Calculated properties

bare NiAl(110), C atom (bonded to 3 H and C) of intact adsorbed BuSH, coverage 1.08 per nm² / r²SCAN+rVV10 / C-H bond distance: 1.09 Å / d(C–C): 1.52 Å / height along the surface normal, measured from the adsorbate-free slab's topmost heavy atom: 4.0 Å
H/Si(110) (1 ML, one H on each top Si), C atom (in C2H5; bonded to 2 H and C, and to Si of the surface) of reacted C2H4 (turned into C2H5 (with H from the slab, on Si)), 0.80 nm⁻² coverage / r²SCAN+rVV10 (remark: other products may be lower) / C-H bond distance: 1.09 Å / d(C–C): 1.53 Å / distance from adsorbate C to the bonded surface Si atom: 1.90 Å / height along the surface normal, measured from the adsorbate-free slab's topmost heavy atom: 1.7 Å
OH-terminated anatase TiO₂(001) (4.7 terminal OH nm⁻²), C atom (bonded to 3 H and C) of intact adsorbed EtSH, 0.78 nm⁻² coverage / r²SCAN+rVV10 (remark: the real surface's full reconstruction is left out) / C-H bond distance: 1.09 Å / d(C–C): 1.52 Å / height along the surface normal, measured from the adsorbate-free slab's topmost heavy atom: 2.3 Å
bare Pnma-NiSi(010) (shortest cell edge along b), C atom (in C4H10AlO; bonded to 3 H and Al) of reacted AlMe2(OiPr) (split into C4H10AlO (on Ni and Si) and CH3 (on Si)), 0.44 nm⁻² coverage / r²SCAN+rVV10 (remark: the thin slab distorts; the surface is metastable, as it has a lower form; other products may be lower) / C-H bond distance: 1.09 Å / C-Al bond distance: 1.97 Å / height along the surface normal, measured from the adsorbate-free slab's topmost heavy atom: 3.3 Å
bare β-Si3N4(0001), C atom (in C4H11NSi; bonded to 3 H and Si) of reacted SiMe3(NMe2) (split into C4H11NSi (on N and Si), H (on N) and CH3 (on Si)), coverage 0.67 per nm² / r²SCAN+rVV10 (remark: the surface is metastable, as it has a lower form; other products may be lower) / C-H bond distance: 1.09 Å / C-Si bond distance: 1.89 Å / height along the surface normal, measured from the adsorbate-free slab's topmost heavy atom: 2.9 Å
Ru(0001) fully covered with fcc-site H, C atom (in C9H24NO3Si, which has no bond to the surface; bonded to 2 H, O and C; 3.9 Å above the adsorbate-free surface's top heavy atom) of reacted (3-aminopropyl)triethoxysilane (turned into C9H24NO3Si (with H from the slab, with no bond to the surface)), 0.63 nm⁻² coverage / r²SCAN+rVV10 (remark: other products may be lower) / C-H bond distance: 1.10 Å / C-O bond distance: 1.44 Å / d(C–C): 1.51 Å
amorphous InGaZnO4 with 6.9 OH per nm², C atom (in CH3; bonded to 3 H, and to Ga of the surface) of reacted AlMe3 (split into C2H6Al (on O) and CH3 (on Ga)), coverage 0.86 per nm² / r²SCAN+rVV10 (remark: one small patch, and a learned potential made the glass; the surface is metastable, as it has a lower form; other products may be lower) / C-H bond distance: 1.09 Å / distance from adsorbate C to the bonded surface Ga atom: 1.95 Å / height along the surface normal, measured from the adsorbate-free slab's topmost heavy atom: -0.1 Å
fluorinated (1̄11) surface of monoclinic HfO₂ with 18.3 F atoms per nm², C atom (bonded to H and 2 C; one of 3 alike) of intact adsorbed pyridine, 0.76 nm⁻² coverage / r²SCAN+rVV10 (remark: the surface is metastable, as it has a lower form; a bond of the surface opens) / C-H bond distance: 1.08 Å / length of the shortest carbon–carbon bond: 1.38 Å / maximum bond distance r_max(C–C): 1.39 Å / height along the surface normal, measured from the adsorbate-free slab's topmost heavy atom: 2.2 Å
bare RuAl(110), C atom (bonded to 2 H, C and S) of intact adsorbed EtSH, coverage 1.00 per nm² / r²SCAN+rVV10 (remark: at best metastable, as a reacted form is lower) / C-H bond distance: 1.09 Å / d(C–C): 1.51 Å / C-S bond distance: 1.84 Å / height along the surface normal, measured from the adsorbate-free slab's topmost heavy atom: 3.3 Å
(101) surface of α-cristobalite SiO₂ with a single-silanol density of 4.9 nm⁻², C atom (in C7H11HfO2; bonded to 3 H and C) of the adsorbed product of the step O-Hf(MeCp)2(OMe)* + H2O → O-Hf(MeCp)(OH)(OMe)* + MeCpH (earlier: Hf(MeCp)2Me(OMe) binds at O-H and loses Me as CH4), 0.61 nm⁻² coverage / r²SCAN+rVV10 (remark: the product may have lower forms) / C-H bond distance: 1.09 Å / d(C–C): 1.49 Å / height along the surface normal, measured from the adsorbate-free slab's topmost heavy atom: 1.9 Å
clean Ir(111) surface, C atom (bonded to 2 H and O, and to Ir of the surface) of intact adsorbed HCHO, 0.98 nm⁻² coverage / r²SCAN+rVV10 (remark: at best metastable, as a reacted form is lower) / C-H bond distance: 1.09 Å / C-O bond distance: 1.42 Å / distance from adsorbate C to the bonded surface Ir atom: 2.08 Å / height along the surface normal, measured from the adsorbate-free slab's topmost heavy atom: 2.0 Å
gaseous tetrahydrofuran (THF), C atom (bonded to 2 H and 2 C; one of 2 alike), isolated gas-phase molecule / r²SCAN+rVV10 / C-H bond distance: 1.09 Å / length of the shortest carbon–carbon bond: 1.52 Å / maximum bond distance r_max(C–C): 1.53 Å
gaseous hexamethyldisilazane (SiMe3(NHSiMe3)), C atom (bonded to 3 H and Si; one of 6 alike), isolated gas-phase molecule / r²SCAN+rVV10 / C-H bond distance: 1.09 Å / C-Si bond distance: 1.87 Å
bare alpha-Al₂O₃ (0001), C atom (in C2H7Si; bonded to 3 H and Si; one of 2 alike) of reacted SiHMe3 (split into C2H7Si (on Al and O) and CH3 (on Al)), 0.73 nm⁻² coverage / r²SCAN+rVV10 (remark: other products may be lower) / C-H bond distance: 1.09 Å / C-Si bond distance: 1.86 Å / height along the surface normal, measured from the adsorbate-free slab's topmost heavy atom: 2.8 Å
gaseous tetramethyltin (SnMe4), C atom (bonded to 3 H and Sn; one of 4 alike), isolated gas-phase molecule / r²SCAN+rVV10 / C-H bond distance: 1.09 Å / C-Sn bond distance: 2.15 Å
clean Ta(110) surface, C atom (in C2H5S; bonded to 2 H, C and S) of reacted EtSH (split into C2H5S (on Ta) and H (on Ta)), 0.81 nm⁻² coverage / r²SCAN+rVV10 (remark: other products may be lower) / C-H bond distance: 1.09 Å / d(C–C): 1.51 Å / C-S bond distance: 1.85 Å / height along the surface normal, measured from the adsorbate-free slab's topmost heavy atom: 3.4 Å
bare Cu(111), C atom (in CH3; bonded to 3 H, and to 3 Cu of the surface) of reacted ZnMe2 (split into CH3Zn (on Cu) and CH3 (on Cu)), coverage 1.14 per nm² / r²SCAN+rVV10 (remark: other products may be lower) / C-H bond distance: 1.10 Å / shortest C–Cu_surf bond distance: 2.19 Å / C-Cu bond length to surface (max): 2.21 Å / height along the surface normal, measured from the adsorbate-free slab's topmost heavy atom: 1.7 Å
clean W(110) surface, C atom (bonded to H, 2 C and Ru; one of 5 alike) of intact adsorbed RuCp2, 0.88 nm⁻² coverage / r²SCAN+rVV10 (remark: partly dissociated, with a bond stretched by over 18%) / C-H bond distance: 1.08 Å / length of the shortest carbon–carbon bond: 1.43 Å / maximum bond distance r_max(C–C): 1.48 Å / C-Ru bond distance: 2.21 Å / height along the surface normal, measured from the adsorbate-free slab's topmost heavy atom: 2.9 Å
gaseous hydroxytrimethylsilane (SiMe3(OH)), C atom (bonded to 3 H and Si; one of 3 alike), isolated molecule / r²SCAN+rVV10 / C-H bond distance: 1.09 Å / C-Si bond distance: 1.87 Å
pristine AlN (101̄0) facet, C atom (bonded to 3 H and C) of intact adsorbed EtSH, 1.08 nm⁻² coverage / r²SCAN+rVV10 (remark: at best metastable, as a reacted form is lower) / C-H bond distance: 1.09 Å / d(C–C): 1.52 Å / height along the surface normal, measured from the adsorbate-free slab's topmost heavy atom: 3.5 Å
Ge, C_{Ge}-Hᵢ complex, experimental lattice constants, q = -1, C_3v point group / DFT (r2SCAN) / bond length r(C–H) at the defect centre (64-site cell, one-point Brillouin-zone sampling): 1.105 Å / total spin moment m_spin: 0 Bohr magnetons
clean Mo(110) surface, C atom (in C8H10O2Ru; bonded to 3 H and C; one of 2 alike) of the adsorbed product of the step Ru(dmbd)(CO)3 → Ru(dmbd)(CO)2* + CO* (dmbd = 2,3-dimethylbutadiene), 0.89 nm⁻² coverage / r²SCAN+rVV10 (remark: the product may have lower forms) / C-H bond distance: 1.09 Å / d(C–C): 1.50 Å / height along the surface normal, measured from the adsorbate-free slab's topmost heavy atom: 4.3 Å
bare CoSi2(111), ending in a Si-Co-Si trilayer, C atom (bonded to 3 H and N; one of 8 alike) of intact adsorbed Hf(NMe2)4, coverage 0.91 per nm² / r²SCAN+rVV10 / C-H bond distance: 1.09 Å / C-N bond distance: 1.48 Å / height along the surface normal, measured from the adsorbate-free slab's topmost heavy atom: 2.5 Å
gaseous 1,3-butadiene, C atom (bonded to H and 2 C; one of 2 alike), isolated molecule / r²SCAN+rVV10 / C-H bond distance: 1.09 Å / length of the shortest carbon–carbon bond: 1.34 Å / maximum bond distance r_max(C–C): 1.45 Å